{"formula": "silanol-terminated SiO₂ (α-cristobalite, (101) face) with 4.9 single ≡Si–OH sites per nm²", "case": "Al atom (in C3H9AlNO; bonded to O and N, and to 2 O of the surface) of the adsorbed product of the step O-AlMe(OiPr)* + NH3 → O-Al(NH2)(OiPr)* + CH4 (earlier: AlMe2(OiPr) monomer binds at O-H and loses Me as CH4), coverage 0.61 per nm²", "xc": "HSE06 ΔSCF on r2SCAN+rVV10 geometries", "remark": "its lab check passed, but had no case like this; its calibration, in a metal, may not carry over; the product may have lower forms", "aluminum 2p3/2 ionisation energy referred to the adsorbate-free surface's vacuum level after calibration against a single measured line [eV]": 79.93}
{"formula": "tetragonal (P42/nmc) Hf₀.₅Zr₀.₅O₂ doped with 6.25 at.% Ti (cation basis)", "case": "clamped to the polar phase's (111) plane at 0% biaxial strain, in its own lowest orientation, one quasi-random Hf15Zr15Ti2O64 cell", "xc": "r2SCAN+rVV10", "remark": "not checked against measurements", "smallest pseudocubic lattice constant [Å]": 5.068, "middle pseudocubic lattice parameter [Å]": 5.073, "maximum pseudocubic lattice parameter [Å]": 5.202}
{"formula": "bare non-crystalline InGaZnO₄", "case": "surface Zn atom (bonded to 3 O, and to C of the adsorbate; 1.7 Å below the adsorbate-free surface's top heavy atom) beside intact adsorbed Pt(MeCp)Me3, coverage 0.86 per nm²", "xc": "r2SCAN on r2SCAN+rVV10 geometries", "remark": "one small patch, and a learned potential made the glass", "Bader effective charge of zinc in the ground state [e]": 1.25, "Zn Bader charge (core-hole state, incl. hole charge) [e]": 1.78}
{"formula": "CH₂CNHCH₂* → CH₂CNHCH* + H* on Co(0001)", "xc": "r2SCAN+rVV10//rev-vdW-DF2", "remark": "the same calculation in rev-vdW-DF2 missed its lab check", "energy barrier for the surface reaction from the adsorbed initial state [eV]": 0.46}
{"formula": "the reaction Ru(cyclo[C(CH2CH3)CCHCHCH])(EtCp)* → Ru(EtCp)* + cyclo[C(CH2CH3)CCHCHCH]* on Ru(10-15)", "xc": "r2SCAN+rVV10//rev-vdW-DF2", "remark": "this method puts whole depositions too far uphill", "reaction energy for separately adsorbed reactants and products [eV]": -0.54}
{"formula": "monoclinic β-Ga₂O₃ (C2/m) with 1.67% of the Ga atoms replaced by Sc (6.3×10²⁰ cm⁻³)", "case": "periodic array of neutral dopants, site beside 6 O, at the undoped r2SCAN lattice, no spin-orbit coupling", "xc": "r2SCAN", "remark": "not checked against measurements", "number of free carriers per dopant atom in the host bands": 0.00}
{"formula": "OH-terminated amorphous HfO₂ (6.7 OH nm⁻²)", "case": "reaction C3H9OSi* + H* → C3H10OSi at a full inhibitor layer of methoxytrimethylsilane (bound by SiMe3(OMe) + H* → SiC3H9* + CH4O; 2.5 per nm²), 1.19 nm² cell", "xc": "rev-vdW-DF2//r2SCAN+rVV10", "remark": "r2SCAN+rVV10 missed its lab check on layers' densities and losses; one patch of a glass that a learned potential made", "activation energy Ea [eV]": 0.73, "E_rxn, adsorbed final state [eV]": 0.72, "reaction energy ΔE, products fully separated [eV]": 2.01, "reaction energy for desorption of the gaseous product [eV]": 1.30}
{"formula": "amorphous mixed oxide of indium, gallium and zinc in the atomic proportions 1:3:2", "case": "Zn atom (neighbours O at 1.88, 1.92 and 2.03 Å; nearest metal Ga at 2.85 Å; 2.11 Å from the defect) at an O vacancy (charge +1; the missing O was bonded to 2 In and 2 Zn; nearest metals In at 2.0 Å, Zn at 2.1 Å, Zn at 2.3 Å, In at 2.8 Å and Zn at 3.2 Å)", "xc": "LAK on r2SCAN geometries", "remark": "not checked against measurements; a learned potential made the glass; the isotropic part lacks core polarization; this form is never the stable one in HSE06", "contact hyperfine coupling to the Zn-67 nucleus [MHz]": 39.4, "smallest-magnitude principal value of the ⁶⁷Zn hyperfine tensor [MHz]": 33.6, "principal value of A(⁶⁷Zn) with the second-largest magnitude [MHz]": 36.8, "largest-magnitude principal component of the zinc-67 hyperfine interaction [MHz]": 47.6}
{"formula": "SiH3Br adsorbed on Mo(110)", "xc": "detailed balance with unit sticking on r2SCAN+rVV10//rev-vdW-DF2", "remark": "the same calculation in rev-vdW-DF2 missed its lab check on binding energies; some starts fell apart, so it may be short-lived", "log10 of the desorption rate constant in s⁻¹ at 200 °C": -14.2, "log10 of the desorption rate constant in s⁻¹ at 300 °C": -8.9, "log10 of the desorption rate constant in s⁻¹ at 400 °C": -5.1}
{"formula": "Ti(CH₃)Cl₂(a) → Ti(CH₃)Cl(a) + Cl(a) on the Si-terminated (111) face of TiSi₂, Strukturbericht C54", "xc": "rev-vdW-DF2", "remark": "this method missed its lab check; a pose that displaces a surface atom is lower", "energy barrier for the surface reaction from the adsorbed initial state [eV]": 0.30}
{"formula": "Si(001)-(2×1) with no spectator adsorbates around the reaction site", "case": "reaction BH2* → BH* + H* (decomposition of an adsorbed fragment; the group's H moves to a surface Si atom that is three or more bonds from its site, and its B atom bonds to a surface Si atom that is two bonds from its site) at neighbouring atoms of two dimers in one row (Si-BH2 and Si-H), 2.36 nm² cell", "xc": "r2SCAN+rVV10", "remark": "the reference surface isn't in its lowest form; the surface rearranged as it relaxed", "ZPE correction to Ea [eV]": -0.10}
{"formula": "a-Si₂N₂O slab carrying 1.7 NH₂, 3.4 OH and 3.4 NH per nm² of surface", "case": "etch step (*NH)(*O)SiF2 + HF(g) + H2O(g) → (*O)SiF3···*NH2 + H2O(g) (HF adding across the Si-N back bond, with H2O as the proton's relay; once the site has reacted with 1 HF), at the Si that starts bonded to F at 1.58, F at 1.60, O at 1.62 and N at 1.68 Å, 1.18 nm² cell", "xc": "HSE06-D3(BJ)//r2SCAN+rVV10", "remark": "not checked against measurements; one patch of a glass that a learned potential made; one site of one small amorphous model; the surface is metastable, as it has a lower form", "combined adsorption energy E_ads of both molecules in the pre-reaction complex (negative if favourable) [eV]": -1.23}
{"formula": "polar orthorhombic (Pca21) Hf0.5Zr0.5O2 with Y on 6.25% of the cation sites and compensating vacancies on 1.56% of the O sites", "case": "(001) film at +1% biaxial strain, one quasi-random Hf15Zr15Y2O63 cell", "xc": "r2SCAN", "remark": "not checked against measurements", "theoretical electronic band gap (counting any defect levels) [eV]": 3.9}
{"formula": "unsupported 6-cation-layer (001) slab cleaved from ferroelectric o-Hf₀.₅Zr₀.₅O₂ (Pca21)", "case": "polar axis c, Hf and Zr in alternate planes, with 1 × (OH⁻ added on the positive face and H⁺ added on the negative face) per 26 Å² cell", "xc": "HSE06 on r2SCAN+rVV10 geometries", "remark": "not checked against measurements; sensitive to the arrangement of H; the k-mesh can miss a band edge", "ionization potential E_vac − E_VBM at the positively polarized surface [eV]": 7.27, "ionization potential (IP) of the negative polar face [eV]": 7.08, "depth of the conduction band minimum below the vacuum level of the positive polar face [eV]": 2.24, "Eea (negatively polarised face) [eV]": 2.05, "theoretical electronic band gap (counting any surface states) [eV]": 5.0}
{"formula": "wet-etch step in which aqueous HF and H₃O⁺ together break the Si-O bond of the SiGe oxide model SiF₃-OGe(OH)₃", "case": "3 further explicit waters, etchant at 1 mol/L, its parts already together, associative path", "xc": "ωB97M-V/SMD//B3LYP-D4", "remark": "this method missed its lab check", "gas-phase electronic contribution to ΔG‡ at 25 °C [kJ/mol]": -6.6, "solvation part of ΔG_act (continuum model, T = 25 °C) [kJ/mol]": -32.9, "ZPE contribution to ΔG‡ at 25 °C [kJ/mol]": 15.4, "thermal enthalpy contribution to ΔG‡ at 25 °C [kJ/mol]": -3.2, "-TΔS term in the Gibbs free energy barrier at 25 °C [kJ/mol]": 65.1}
{"formula": "gaseous GaMe(NH2)2", "case": "name: diamido(methyl)gallium", "xc": "ωB97M-V//ωB97X-D3(BJ)", "remark": "the ion is at best metastable", "Ga 4p weight in the excess-electron MO of the relaxed anion [%]": 32, "Ga 4s weight in the excess-electron MO of the relaxed anion [%]": 17, "N 2p weight in the excess-electron MO of the relaxed anion [%]": 14, "H 1s weight in the excess-electron MO of the relaxed anion [%]": 6, "excess-electron MO fraction outside the free atoms' occupied AO shells (optimized anion) [%]": 24, "√⟨r²⟩ of the excess-electron orbital at the anion's equilibrium structure [Å]": 2.8}